DFT results

According to r2SCAN, a neutral Bi-on-Ti antisite (site 2 of 2) in Ti4InBiN2 [P-6m2] (32-atom cell, from the pure elements) has a formation enthalpy of 5.08 eV.